DFT-PBEsol run on CuFeSr₂O₄ in Amm2, orthorhombic, 1 + 1 superlattice finished: DOS near E_F (about ±0.4 eV) = 0.413 states/eV per atom, degree of spin polarisation around E_F = -47.95 %, maximum site-projected spin moment = 2.544 Bohr magnetons
DFT (r2SCAN) run on SmNaTe₂ in R3̄m, rhombohedral finished: DOS near E_F (about ±0.4 eV) = 1.074 states/eV per atom, degree of spin polarisation around E_F = 63.80 %, maximum site-projected spin moment = 5.168 Bohr magnetons
DFT (r2SCAN) run on β-titanium finished: calculated density = 4.614 g/cm3, mean nearest-neighbour distance = 2.818 Å, cell parameter a = 3.254 Å, mean separation ⟨d⟩ between titanium and its 8 closest neighbors = 2.818 Å [lab value: density 4.4 g/cm³ (β, bcc, high-temperature phase), a = 3.32 Å (BCC, above 882 C)]
DFT (r2SCAN) run on SrNa₂S₂ in P3̄m1, trigonal finished: average electron effective mass = 0.30 m_0